| formula | case | functional | remark | result |
|---|---|---|---|---|
| methylated amorphous SiO2 (a model of SiOCH), with 2.8 Si-CH3 and 1.4 OH per nm² | reaction O-H* + HfI4 → O-HfI3* + HI, 1.45 nm² cell | ωB97M-V//r2SCAN+rVV10 | not checked against measurements; one patch of a glass that a learned potential made; the slab may have a lower form | ΔE, separated reactants → adsorbed products -0.96 eV; reaction energy between isolated reactants and isolated products -0.52 eV; overall reaction energy, separated reactants to separated products (annealed surface) -0.71 eV; product desorption energy 0.43 eV |
| a-InGaZnO4 model prepared by cooling at 3 K/ps | O atom (bonded to 1 Ga and 3 Zn; 2.80 Å from the defect) at an O vacancy holding one H (charge -1; as H on metal; the missing O was bonded to 2 In, 1 Ga and 1 Zn; nearest metals Zn at 1.7 Å, Ga at 1.7 Å, In at 2.0 Å, In at 2.3 Å and Zn at 3.2 Å) | r2SCAN meta-GGA | not checked against measurements; a learned potential made the glass; it may ionize in a larger cell; metals trap two of the electrons, and in HSE06 such forms are almost never as stable as charge +1; without the cell's charged background, about 0.2 eV higher per unit of positive charge; with the core hole its sign may differ | O 1s BE shift (initial state only) vs. mean O BE of the defect-free film 0.15 eV; change in the atom's initial-state O 1s binding energy on introducing the defect -0.03 eV |
| m-hafnia | O-site F, ground-state structure at each charge state q | r2SCAN meta-GGA | not checked against measurements | lowest principal value of the elastic dipole tensor for q = +1, E_F = E_VBM (positive = expansive) -3.2 eV; elastic dipole tensor, middle principal component, q = +1, E_F at VBM, positive if the defect expands the lattice 1.1 eV; largest principal value of the elastic dipole tensor in charge state +1 with the Fermi level at the VBM (positive for lattice expansion) 2.9 eV |
| the reaction CCHCHCO* → CHCHC* + CO* on Ru(0001) | - | optB88-vdW//rev-vdW-DF2 | not checked against measurements | reaction energy E_rxn, non-interacting separate adsorbates -0.36 eV |